Relaxed structures from a DFT study of F on C's site next to vanadium (V, which isn't a vacancy) on Si's site in SiC (P63mc)

They can include metastable forms and reference structures, such as a clean host or a free molecule. Learned potentials proposed many of the starting structures, and made any amorphous part.

A periodic cell (C199FSi199V, charge -1, net moment 3 μB), relaxed in r2SCAN:
400
Lattice="15.3894 0 0 -7.6947 13.3276 0 0 0 20.1543" pbc="T T T"
Si 12.308 0.003 0
Si 7.694 2.669 -0.002
Si 10.77 2.667 0
Si 13.847 2.667 0
Si -0.004 5.332 0
Si 3.075 5.333 0.002
Si 6.153 5.333 0.001
Si 9.23 5.33 -0.002
Si 1.536 7.999 0.002
Si 4.613 7.998 0.002
Si 3.075 10.665 0
C 3.056 0.02 1.847
C 9.205 10.671 1.847
C 6.167 0.018 1.85
C 9.23 0.004 1.885
C 12.306 0.003 1.888
C 15.381 0.005 1.879
C 1.529 2.674 1.881
C 4.614 2.672 1.881
C 7.693 2.67 1.887
C 10.769 2.668 1.889
C 13.845 2.669 1.888
C -0.006 5.335 1.89
C 3.072 5.335 1.89
C 6.151 5.334 1.888
C 9.229 5.331 1.887
C 12.306 5.332 1.885
C -1.543 7.986 1.86
C 1.531 8.001 1.892
C 4.61 7.999 1.89
C 7.688 7.996 1.881
C 10.762 7.978 1.85
C -3.088 10.668 1.875
C 0.008 10.671 1.86
C 3.071 10.666 1.89
C 6.144 10.666 1.881
Si -4.675 9.749 2.432
Si -1.51 9.757 2.447
Si -3.085 12.502 2.432
Si -0.005 1.78 2.519
Si 3.069 1.792 2.51
Si 6.153 1.786 2.517
Si 9.23 1.781 2.522
Si 12.308 1.779 2.522
Si -1.544 4.445 2.522
Si 1.532 4.447 2.522
Si 4.612 4.447 2.522
Si 7.69 4.445 2.522
Si 10.768 4.444 2.522
Si -3.085 7.11 2.508
Si -0.007 7.11 2.523
Si 3.071 7.112 2.524
Si 6.15 7.11 2.522
Si 9.225 7.106 2.517
Si 1.534 9.779 2.523
Si 4.609 9.777 2.522
Si 7.678 9.774 2.51
Si -6.164 12.444 2.504
Si -0.005 12.445 2.508
Si 3.073 12.443 2.522
Si 6.151 12.442 2.519
C -4.674 9.751 4.29
C -1.531 9.769 4.323
C -3.086 12.5 4.29
C -0.004 1.78 4.412
C 3.071 1.793 4.393
C 6.151 1.777 4.414
C 9.229 1.779 4.416
C 12.308 1.779 4.415
C -1.545 4.447 4.416
C 4.611 4.448 4.414
C 7.69 4.445 4.415
C 10.768 4.445 4.416
C 1.529 4.452 4.415
C -3.086 7.114 4.405
C -0.02 7.122 4.422
C 3.065 7.115 4.418
C 6.148 7.11 4.414
C 9.231 7.112 4.414
C 1.517 9.784 4.422
C 4.604 9.777 4.415
C 7.677 9.772 4.393
C -6.16 12.442 4.393
C -0.009 12.443 4.405
C 3.071 12.443 4.416
C 6.151 12.441 4.412
Si -3.112 10.682 4.509
Si 0.002 -0.001 5.038
Si 3.067 0.014 5.034
Si 9.226 0.002 5.041
Si 12.31 0.001 5.04
Si -1.54 2.667 5.04
Si 1.536 2.671 5.041
Si 4.61 2.668 5.043
Si 7.689 2.667 5.043
Si 10.77 2.667 5.041
Si -0.01 5.34 5.044
Si 3.071 5.336 5.042
Si 6.15 5.335 5.042
Si 9.229 5.335 5.043
Si 12.306 5.337 5.041
Si -4.617 8.008 5.035
Si -1.567 8.017 5.044
Si 1.524 8.006 5.047
Si 4.609 8 5.042
Si 7.689 8.002 5.043
Si -0.031 10.676 5.044
Si 3.065 10.666 5.044
Si 6.15 10.662 5.041
Si 9.216 10.664 5.034
Si -1.549 13.322 5.035
F -3.199 10.733 6.116
C 9.229 -0.001 6.93
C 12.312 0 6.927
C 3.099 0.052 6.885
C -1.539 2.665 6.927
C 1.534 2.673 6.927
C 4.626 2.678 6.929
C 7.695 2.668 6.93
C 10.773 2.666 6.929
C -3.079 5.336 6.93
C -0.011 5.344 6.931
C 3.072 5.336 6.929
C 6.154 5.332 6.929
C 9.232 5.33 6.93
C -4.611 8.005 6.927
C -1.573 8.04 6.944
C 1.524 8.005 6.936
C 4.61 7.999 6.929
C 7.689 7.982 6.929
C 9.199 10.617 6.885
C -0.055 10.669 6.944
C 3.061 10.665 6.931
C 6.147 10.663 6.927
C -7.687 13.323 6.922
C -1.543 13.318 6.927
Si 1.573 0.864 7.54
Si 7.733 11.533 7.54
Si 4.603 0.876 7.55
Si 7.685 0.884 7.557
Si 10.773 0.886 7.558
Si 13.863 0.881 7.554
Si 0.002 3.557 7.557
Si 3.08 3.552 7.554
Si 6.153 3.557 7.558
Si 9.233 3.555 7.559
Si 12.314 3.555 7.558
Si -1.551 6.243 7.564
Si 1.533 6.225 7.56
Si 4.615 6.221 7.557
Si 7.691 6.22 7.558
Si 10.772 6.231 7.557
Si -0.021 8.897 7.575
Si 3.07 8.887 7.56
Si 6.159 8.885 7.554
Si 9.237 8.904 7.55
V -4.345 11.394 7.586
Si 1.512 11.55 7.564
Si 4.615 11.548 7.557
Si -3.107 8.902 7.728
Si -1.568 11.568 7.728
C 1.559 0.876 9.448
C 7.715 11.539 9.448
C 4.631 0.886 9.46
C 7.7 0.891 9.458
C 10.777 0.886 9.454
C 13.861 0.883 9.451
C 0.007 3.548 9.454
C 3.083 3.552 9.453
C 6.159 3.554 9.456
C 9.237 3.552 9.456
C 12.316 3.551 9.454
C -1.531 6.214 9.462
C 1.542 6.218 9.457
C 4.619 6.218 9.454
C 7.696 6.216 9.456
C 10.773 6.214 9.458
C 0 8.885 9.477
C 3.08 8.883 9.457
C 6.16 8.882 9.453
C 9.243 8.875 9.46
C 1.548 11.547 9.462
C 4.626 11.548 9.454
C -3.063 8.834 9.588
C -4.581 11.53 9.594
C -1.487 11.563 9.587
Si 6.167 0.014 10.116
Si -1.532 2.659 10.072
Si 1.549 2.65 10.069
Si 4.621 2.658 10.075
Si 7.697 2.666 10.076
Si 10.776 2.663 10.075
Si -3.075 5.33 10.077
Si 0.006 5.323 10.077
Si 3.082 5.327 10.075
Si 6.159 5.329 10.075
Si 9.235 5.329 10.076
Si -1.522 7.974 10.127
Si 1.542 7.995 10.083
Si 4.623 7.996 10.075
Si 7.704 7.997 10.075
Si 10.766 7.98 10.116
Si -6.124 10.653 10.086
Si -3.06 10.652 10.138
Si 0.028 10.659 10.127
Si 3.088 10.661 10.077
Si 6.174 10.661 10.069
Si -7.674 13.316 10.064
Si -4.593 13.305 10.086
Si 1.541 13.326 10.077
Si 4.626 13.324 10.072
C 3.085 0.008 11.989
C 6.161 0.01 11.999
C -1.535 2.662 11.964
C 1.544 2.662 11.964
C 4.621 2.667 11.971
C 7.697 2.665 11.969
C 10.776 2.664 11.966
C -3.074 5.329 11.97
C 0.006 5.327 11.97
C 3.082 5.329 11.967
C 6.158 5.33 11.968
C 9.235 5.329 11.969
C -1.519 7.985 12.008
C 1.547 7.992 11.976
C 4.621 7.994 11.967
C 7.696 7.993 11.971
C 10.766 7.988 11.999
C -3.059 10.651 12.028
C 0.02 10.651 12.008
C 3.085 10.659 11.97
C 6.161 10.659 11.964
C 9.23 10.652 11.989
C -7.687 13.324 11.962
C 1.543 13.326 11.97
C 4.622 13.326 11.964
Si 0.006 1.772 12.59
Si 3.082 1.776 12.602
Si 6.157 1.782 12.608
Si 9.236 1.776 12.595
Si 12.316 1.775 12.593
Si -1.534 4.439 12.595
Si 1.544 4.436 12.593
Si 4.62 4.441 12.595
Si 7.697 4.441 12.595
Si 10.775 4.441 12.595
Si -3.074 7.105 12.609
Si 0.013 7.099 12.614
Si 3.085 7.104 12.597
Si 6.159 7.107 12.595
Si 9.23 7.104 12.608
Si -4.615 9.772 12.615
Si -1.525 9.766 12.629
Si 1.553 9.766 12.614
Si 4.624 9.773 12.593
Si 7.698 9.771 12.602
Si -6.148 12.435 12.596
Si -3.075 12.438 12.615
Si 0.005 12.438 12.609
Si 3.083 12.437 12.595
Si 6.163 12.436 12.59
C 0.002 1.776 14.489
C 3.08 1.781 14.499
C 6.157 1.782 14.502
C 9.235 1.777 14.493
C 12.313 1.776 14.491
C -1.536 4.441 14.492
C 1.542 4.441 14.492
C 4.618 4.444 14.493
C 7.695 4.442 14.493
C 10.773 4.441 14.493
C -3.075 7.105 14.503
C 0.009 7.102 14.506
C 3.082 7.106 14.495
C 6.156 7.106 14.493
C 9.23 7.104 14.502
C -4.617 9.77 14.509
C -1.529 9.768 14.518
C 1.549 9.768 14.506
C 4.62 9.772 14.492
C 7.692 9.769 14.499
C -6.154 12.438 14.496
C -3.075 12.441 14.509
C 0.004 12.439 14.503
C 3.081 12.437 14.492
C 6.158 12.437 14.489
Si 0.001 -0.001 15.109
Si 3.078 0.002 15.115
Si 6.158 0.002 15.119
Si 9.238 0 15.115
Si -1.536 2.664 15.111
Si 1.541 2.666 15.113
Si 4.617 2.669 15.117
Si 7.696 2.668 15.115
Si 10.774 2.665 15.113
Si -3.076 5.328 15.115
Si 0.005 5.327 15.117
Si 3.08 5.33 15.115
Si 6.156 5.331 15.114
Si 9.233 5.329 15.115
Si -1.533 7.991 15.123
Si 1.546 7.992 15.122
Si 4.619 7.996 15.115
Si 7.692 7.995 15.117
Si 10.772 7.994 15.119
Si -3.075 10.661 15.12
Si 0.008 10.66 15.123
Si 3.084 10.66 15.117
Si 6.156 10.661 15.113
Si 9.232 10.661 15.115
Si 4.62 13.326 15.111
C 3.075 0.003 17.004
C 6.158 0.003 17.006
C 9.237 0.002 17.002
C 12.311 0.001 17.002
C 15.386 0.002 16.998
C -1.54 2.666 17.002
C 1.537 2.668 17.002
C 4.616 2.669 17.005
C 7.696 2.668 17.004
C 10.773 2.666 17.003
C 0.001 5.329 17.006
C 3.077 5.332 17.006
C 6.155 5.332 17.004
C 9.232 5.329 17.004
C 12.312 5.327 17.002
C -1.538 7.993 17.01
C 1.541 7.995 17.01
C 4.616 7.997 17.006
C 7.691 7.995 17.005
C 10.771 7.993 17.006
C -3.078 10.662 17.007
C 0.004 10.663 17.01
C 3.08 10.663 17.006
C 6.152 10.663 17.002
C 9.23 10.663 17.004
Si 1.533 0.892 17.626
Si 4.616 0.892 17.628
Si 7.699 0.892 17.629
Si 10.774 0.89 17.633
Si 13.849 0.89 17.631
Si -0.002 3.554 17.634
Si 3.076 3.555 17.634
Si 6.156 3.556 17.634
Si 9.234 3.554 17.635
Si 12.311 3.552 17.633
Si -1.54 6.215 17.632
Si 1.538 6.219 17.637
Si 4.616 6.22 17.635
Si 7.693 6.219 17.634
Si 10.771 6.214 17.629
Si -3.079 8.884 17.629
Si 0.002 8.884 17.633
Si 3.078 8.886 17.637
Si 6.154 8.886 17.634
Si 9.23 8.884 17.628
Si -4.62 11.552 17.626
Si -1.539 11.552 17.629
Si 1.543 11.554 17.632
Si 4.616 11.552 17.634
Si 7.689 11.554 17.626
C 1.527 0.896 19.516
C 4.614 0.894 19.519
C 7.7 0.895 19.519
C 10.772 0.891 19.529
C 13.844 0.892 19.527
C -0.005 3.557 19.529
C 3.074 3.557 19.529
C 6.155 3.557 19.529
C 9.232 3.555 19.53
C 12.309 3.553 19.529
C -1.543 6.214 19.524
C 1.535 6.221 19.533
C 4.614 6.221 19.531
C 7.692 6.219 19.529
C 10.77 6.212 19.519
C -3.082 8.884 19.522
C -0.001 8.886 19.526
C 3.075 8.887 19.533
C 6.151 8.887 19.529
C 9.227 8.885 19.519
C -4.624 11.555 19.518
C -1.54 11.554 19.522
C 1.542 11.556 19.524
C 4.612 11.554 19.529
C 7.682 11.557 19.516
Si 3.065 0.011 20.127
Si 6.161 0.011 20.129
Si 15.382 0.004 20.147
Si 1.533 2.67 20.15
Si 4.615 2.67 20.15
Si -1.542 7.99 20.134
Si 7.69 7.996 20.15
Si 10.766 7.987 20.129
Si -3.084 10.665 20.131
Si 0.005 10.668 20.134
Si 6.149 10.665 20.15
Si 9.218 10.668 20.127
Si 9.234 0.004 20.15
Si 12.308 5.329 20.15
